* dissociation of an isolated C2F3Cl molecule into CFClCF and F⁻ upon capture of a free electron, parent molecule: chlorotrifluoroethylene: ωB97M-V//ωB97X-D3(BJ) (remark: not checked against measurements) thermochemical threshold energy at 0 K 2.16 eV
* bare (111) face of copper, 2,2,6,6-tetramethyl-3,5-heptanedione (enol) adsorbed, in-plane cell area 1.48 nm²: transition-state theory on rev-vdW-DF2//r2SCAN+rVV10 (remark: this method missed its lab check on desorption) Arrhenius activation energy of molecular desorption (250 °C) 0.63 eV, log10 of the rate constant of molecular desorption in s⁻¹ (150 °C) 9.6, log10 of the rate constant of molecular desorption in s⁻¹ (250 °C) 11.1, log10 of the rate constant of molecular desorption in s⁻¹ (350 °C) 12.0, log10 of the rate constant of molecular desorption in s⁻¹ (450 °C) 12.7
* BaF2(111), reaction Ba* + 2 F* → Ba vacancy + BaF2(g) at a top Ba atom (originally bonded to 7 F), 1.48 nm² cell: ωB97M-V//r2SCAN+rVV10 (remark: not checked against measurements) desorption energy of the etch product 6.19 eV
* reaction Rh(cod)(Cp)* → Rh(Cp)* + cod* on Rh(111) precovered with 5.7 NH per nm², 1.57 nm² cell, cod: 1,5-cyclooctadiene: harmonic transition-state theory on rev-vdW-DF2 (remark: this method missed its lab check on clean surfaces' barriers; DFT didn't follow the whole path; may be too fast, as any rise to the separated fragments isn't counted) log10 of the forward rate constant in s⁻¹ (200 °C) -11.8, log10 of the forward rate constant in s⁻¹ (300 °C) -7.4, log10 of the forward rate constant in s⁻¹ (400 °C) -4.3, log10 of the reaction probability per collision from the gas (300 °C, if the layer doesn't block it) -16.6
* amorphous In-Ga-Zn-O (In:Ga:Zn = 1:1:2), O atom (bonded to 1 In, 1 Ga and 2 Zn; to 1 Ga and 3 Zn without the defect; 3.85 Å from the defect) at an O vacancy (charge +2; the missing O was bonded to 1 In, 1 Ga and 2 Zn; nearest metals Zn at 1.7 Å, In at 2.3 Å, Ga at 2.5 Å, Zn at 3.1 Å and Zn at 3.3 Å): DFT (r2SCAN) (remark: not checked against measurements; a learned potential made the glass; includes a lasting rearrangement of the glass; without the cell's charged background, about 0.2 eV higher per unit of positive charge; with the core hole its sign may differ) initial-state O 1s binding-energy shift (relative to its element's mean in the defect-free film) 0.66 eV, initial-state O 1s binding-energy shift (relative to the same atom without the defect) 0.21 eV
* the gas-phase reaction Ti(NMe2)3(O2CH) → Ti(NMe2)3 + O2CH: PBE0-D3(BJ) (remark: not checked against measurements) bond dissociation enthalpy at 298 K 457.9 kJ/mol, reaction entropy at 298 K and 1 bar 182 J/(mol K)
* hafnon (HfSiO4), Al_Si, charge 0, spin 1/2, about Cs symmetry, nucleus: Hf with 8 O at 2.09 to 2.35 Å, 2.35 Å from the atom with the most spin: DD-PBE0 on HSE06 geometries (remark: a lower, rearranged state exists) net spin on the atom (in its Voronoi cell) -0.009 electrons
* Al(Me-amd)(C2H5) adsorbed on Al-terminated RuAl(100), Me-amd: N,N'-dimethylacetamidinate: rev-vdW-DF2 work function change on adsorption (one adsorbate per 1.07 nm²) 0.06 eV, highest harmonic wavenumber of the adsorbate 2994 cm-1
* amorphous Al2O3 with 7.2 OH/nm², MoO2Cl2 adsorbed on a full inhibitor layer of bis(dimethylamino)dimethylsilane (bound by SiMe2(NMe2)2 + H* → SiC4H12N* + C2H7N; 1.8 per nm²), in-plane cell area 1.11 nm²: transition-state theory on r2SCAN+rVV10 (remark: not checked against measurements; one patch of a glass that a learned potential made; the slab has a lower form; with estimated vibrations) Arrhenius activation energy of molecular desorption (400 °C) 1.49 eV, log10 of the prefactor of molecular desorption in s⁻¹ (400 °C) 17.8, log10 of the rate constant of molecular desorption in s⁻¹ (250 °C) 3.4, log10 of the rate constant of molecular desorption in s⁻¹ (400 °C) 6.6, log10 of the rate constant of molecular desorption in s⁻¹ (550 °C) 8.6
* Ga2O3 (C2/m, monoclinic), β-gallia-type structure, axes b < c < a, β = 104°, in hydrostatic tension: DFT (r2SCAN) (remark: past the first instability in r2SCAN) volume change (at 4% mean linear strain) 12.5 %, volume change (at 4.5% mean linear strain) 14.1 %, volume change (at 4.8% mean linear strain) 14.9 %
* the reaction HCl* + O* → OH* + Cl* on Mo/N-terminated β-Mo2N(001): RPBE//rev-vdW-DF2 (remark: no saddle, as the path falls straight to the products; the top lies below the separated reactants or products) energy of the proposed path's top above the separately adsorbed reactants -0.48 eV
* TiSi2 (Fddd, orthorhombic), S_Si, lattice parameters ordered a < b < c: DFT (r2SCAN) (remark: not checked against measurements) formation energy relative to that of S's most stable site (extreme Ti-rich limit, where a native defect costs no energy) 0.00 eV, formation energy relative to that of S's most stable site (extreme Si-rich limit, where a native defect costs no energy) 0.00 eV, formation energy relative to that of S's most stable site (chemical potentials midway between their two extremes) 0.00 eV
* W, Va_W–Co_W pair, at the energy minimum of the migration path: DFT (r2SCAN) (remark: the same calculation in PBEsol missed its lab check) lowest principal value of the elastic dipole (positive if it expands the crystal) -17.7 eV, middle principal value of the elastic dipole (positive if it expands the crystal) -17.7 eV, highest principal value of the elastic dipole (positive if it expands the crystal) -17.4 eV
* reaction 1/2 [RhCl(PF3)2]2(g) + 4/3 AlH3(N(CH3)3)(g) → RhAl(s) + 1/3 AlCl3(g) + 4/3 N(CH3)3(g) + 2 PF3(g) + 2 H2(g): ωB97M-V with measured sublimation enthalpies and rev-vdW-DF2's formation energy of the solid (remark: this method missed its lab check) reaction enthalpy at 298 K -2.38 eV
* a-In2O3, O atom (bonded to 3 In at 2.09 to 2.11 Å), quenched structure 1, no defects: r2SCAN with semicore states (remark: such values missed their lab check; a learned potential made the glass) quadrupole coupling C_Q of ¹⁷O 5.74 MHz
* vanadium on Mo's site beside O on S's site in free-standing monolayer 2H-MoS2: rev-vdW-DF2 (remark: not checked against measurements) formation energy when neutral (from bcc V, O2 gas, bcc Mo and α-S) -1.25 eV
* one excess H2O in molecular or dissociated (2 OH) form in a-InGaZnO (In/Ga/Zn = 1/3/6), mean over sites beside voids: DFT (r2SCAN) (remark: a learned potential made the glass; not checked against measurements, and a related check on crystals missed) energy as two hydroxyls less that as the whole molecule -0.44 eV
* amorphous In-Zn oxide (In:Zn = 5:1), In atom (bonded to 5 O; to 4 O without the defect; 3.89 Å from the defect) at an O vacancy (charge 0; the missing O was bonded to 4 In; nearest metals In at 1.8 Å, In at 2.0 Å, In at 2.8 Å, In at 2.8 Å and In at 3.7 Å): HSE06 on r2SCAN geometries (remark: such values missed their lab check, which had only other elements; a learned potential made the glass; the structure isn't a minimum in HSE06; it may ionize in a larger cell; includes a lasting rearrangement of the glass) quadrupole coupling C_Q of ¹¹⁵In 128 MHz
* an O vacancy holding two H in amorphous Ga-Zn oxide (Ga:Zn = 5:1): DFT (r2SCAN) (remark: a learned potential made the glass; not checked against measurements; the RPA puts such levels lower in energy) standard deviation over sites of the transition level (+2/0) 0.23 eV, standard deviation over sites of the transition level (+2/0, after any downhill hop at each charge) 0.29 eV
* MoSi2 (I4/mmm, tetragonal), Mo vacancy (Va_Mo) diffusion, host-atom diffusion: RPBE on r2SCAN geometries (remark: not checked against measurements; a structure wasn't relaxed in its final electronic state; activation energies built on it missed their lab check) migration barrier (within the (001) plane) 5.95 eV, upper bound on the migration barrier (in all three dimensions) 8.48 eV
* diamond cubic Si (Fd-3m), In on Si's site next to interstitial Fe, charge +1, spin 2, about Cs symmetry, nucleus: Si with 4 Si at 2.34 to 2.35 Å, 4.83 Å from the atom with the most spin: hybrid DFT (HSE06) (remark: the isotropic part lacks core polarization) principal ²⁹Si hyperfine value (smallest in size) -2.27 MHz, principal ²⁹Si hyperfine value (middle in size) -2.27 MHz, principal ²⁹Si hyperfine value (largest in size) -5.12 MHz
* bare Ru(0001), reaction Hf(OtBu)4 → Hf(OtBu)3* + OtBu* (Hf(OtBu)4 = tetrakis(tert-butoxo)hafnium), 1.57 nm² cell: r2SCAN+rVV10 (remark: crowded by its periodic images; the saddle may be that of another motion) Hf-O distance at the transition state (a bond that the reaction breaks) 3.35 Å, lower bound on the transition state's imaginary frequency 76 cm-1
* low-density amorphous InGaZnO4 (5.24 g/cm³), O atom (neighbours Ga at 1.83 Å (which has 4 O), Zn at 1.90 Å (3 O), In at 2.08 Å (6 O); 2.93 Å from the defect) at an O vacancy (charge 0; the missing O was bonded to 2 Ga and 2 Zn; nearest metals Ga at 1.5 Å, Ga at 1.6 Å, Zn at 2.5 Å, Zn at 3.3 Å and Zn at 3.6 Å): DFT (r2SCAN) (remark: such values missed their lab check; a learned potential made the glass) quadrupole coupling C_Q of ¹⁷O 4.06 MHz, field-gradient asymmetry η 0.55
* alpha-quartz SiO2 (P3221), F on O's site next to P on Si's site, charge 0: DFT (r2SCAN) Bader charge of O (one atom 4.4 Å from the defect's centre) -1.62 e, Bader charge of O (one atom 4.5 Å from the defect's centre) -1.62 e, Bader charge of Si (one atom 4.9 Å from the defect's centre) 3.23 e, Bader charge of O (one atom 6.6 Å from the defect's centre) -1.61 e
* product complex of the gas-phase reaction Si(CH3)3(NHSi(CH3)3) + SiF(OH)(OSiH3)2 → Si(CH3)3(OSiF(OSiH3)2) + Si(CH3)3(NH2), singlet; second reactant: a molecular model of a silanol beside a fluoride; surface modeled: silica: ωB97X-D3(BJ) H-N distance (bond that the reaction forms) 1.01 Å, H-N Mayer bond order (bond that the reaction forms) 0.94
* BH2 on F-precovered Mo(110) (7.1 F/nm²), slab cell with a surface area of 1.12 nm²: rev-vdW-DF2 (remark: the layer rearranges into a higher form than its reference, and a lower one may exist) shortest bond from adsorbate B to surface Mo 2.15 Å, shortest bond from adsorbate H to surface Mo 2.08 Å, longest B-H bond length within the adsorbate 1.25 Å
* the gas-phase dissociation IrCp(CO)(NH3)⁺ → IrCp(NH3)⁺ + CO: ωB97M-V//ωB97X-D3(BJ) (remark: not checked against measurements; far from the other functionals) dissociation energy at 0 K 2.31 eV
* gaseous ZrCl(OMe), name: chloro(methoxo)zirconium: ωB97X-D3(BJ) (remark: a ground state's spin is unsure) zero-point energy 1.158 eV, lowest harmonic wavenumber 50 cm-1, highest harmonic wavenumber 3116 cm-1
* selenium–tungsten neutral-atom pair in isolation, zero of energy at infinitely separated atoms, lowest electronic state obtained: scalar-relativistic MP2 (remark: not checked against measurements; lacks spin-orbit coupling, which matters here) interaction energy (1.6 Å apart) 8.164 eV, interaction energy (1.8 Å apart) -0.461 eV
* extrinsic stacking fault on (1 1 1) with displacement vector 1/6[1 1 -2] on each of two planes in fcc Al: r2SCAN + Landauer transport (remark: this method missed its lab check) specific resistance 0.131 fΩ m², mean electron reflection probability 15.5 %, Landauer conductance per area 1.184 ×10¹⁵ S/m²
* β-ZrF4 (100) facet, ligand transfer F* + GeCl4 → Cl* + GeFCl3, which hands Cl to a top Zr atom (originally bonded to 6 F), 1.54 nm² slab cell: r2SCAN+rVV10 Bader charge of the reacting Zr atom at the transition state 2.87 e, Bader charge of the reacting F atom at the transition state -0.74 e, Bader charge of the reacting Ge atom at the transition state 2.03 e, Bader charge of the reacting Cl atom at the transition state -0.54 e
* water attack facilitated by H3PO4(aq) on the SiN_x model cluster Si(NH2)F2-NH2 with rupture of the Si–N bond, associative attack at 1 molar etchant, with 3 more water molecules included explicitly: r2SCAN-D4/SMD//B3LYP-D4 (remark: this method missed its lab check; ωB97M-V's Si-N barriers are far below those from measured etch rates) Gibbs energy barrier at 25 °C (largest rise from the reactants or any minimum reached first) 62.3 kJ/mol, log10 of the Eyring rate per bond in s⁻¹ (25 °C, 1 mol/L of etchant) 1.9